First-principles data

Formula; Symmetry; Functional; Result
Ag6Zn6Ga; P6/mmm; r²SCAN; "silver 4d density of states at the Fermi energy per eV per silver atom 0.036; zinc 3d density of states at the Fermi energy per eV per zinc atom 0.005; gallium 4s density of states at the Fermi energy per eV per gallium atom 0.088; gallium 4p density of states at the Fermi energy per eV per gallium atom 0.50"
BiNi2SnO6; R3; r²SCAN+U; "K/μ 2.20; speed of longitudinal sound waves 5.79 km s⁻¹; shear-wave speed cs 3.08 km s⁻¹; average speed of sound 3.44 km s⁻¹; Debye temperature 451 K; κph,min 1.3 W m-1 K-1"
Sc4GeTe2S; P2/m; r²SCAN; "absorption cross section per unit volume of a small sphere in water from 400 to 700 nm 16 μm²/μm³; absorption cross section per unit volume of a small sphere in water from 700 to 1350 nm 8.4 μm²/μm³"
Ta2Ni9Cu; P4/mmm; r²SCAN; "average Bader charge of Ta 1.36 e; average Bader charge of Ni -0.30 e; average Bader charge of Cu 0.02 e"
Cs2HgSnCl6; Fm-3m; r²SCAN; r²SCAN bandgap excluding SOC 0.70 eV
Y2Pd4Al3; Cmce; r²SCAN; "ε″ (interband, 0.5 eV) 84; ε″ (interband, 0.75 eV) 57; ε″ (interband, 1 eV) 32; ε″ (interband, 1.25 eV) 27; ε″ (interband, 1.5 eV) 22; ε″ (interband, 2 eV) 14"
Rb8Au3Br4Cl; R-3m; r²SCAN+rVV10; "3p orbital population per Cl atom (occupied states) 5.8; barycentre of the filled part of the Cl 3p band referenced to the valence band edge Ev -1.71 eV"
Mn3Fe2W(PO4)6; P1; HSE06; computed band gap 1.62 eV
Ca3MnBr2Cl6; C2/m; r²SCAN+U+rVV10; ΔEf -2.32 eV/atom
PbMn2SnO6; R3; r²SCAN+U; ΔEf -1.77 eV/atom
Rb3Sc3ZrSe8; R-3m; r²SCAN + SOC; electronic band gap at the r2SCAN+SOC level 1.23 eV
Ca2Ni3RhGa4; P-4m2; r²SCAN; "minimum Ni–Ga interatomic distance 2.37 angstrom; minimum Rh–Ga interatomic distance 2.43 angstrom; minimum Ca–Ga interatomic distance 3.14 angstrom"
ordered BaAgSb0.5As0.5; P-6m2; r²SCAN+rVV10; "E_hull 14 meV atom⁻¹; cohesive energy 3.70 eV/atom; density 6.50 g/cm^3; spin-orbit-corrected formation energy per atom -0.923 eV/atom"
ThRh2Ga; P6_3/mmc; r²SCAN; "EFG Vzz (Th) -21.8 ×10²¹ V/m²; Th quadrupolar asymmetry parameter ηQ 0.00; magnitude of the Th quadrupole coupling constant 1638 MHz; max. NQR freq. (Th) 491 MHz; EFG Vzz (Rh) 2.39 ×10²¹ V/m²; Rh quadrupolar asymmetry parameter ηQ 0.00"
Sr3Au4; Immm; r²SCAN; "ε″ (interband, 3 eV) 5.6; ε″ (interband, 5 eV) 4.5"
Pd14CuGa; Amm2; r²SCAN; "ρλ along the worst axis 16.8 ×10⁻¹⁶ Ω m²; spin polarization of the current 6 %"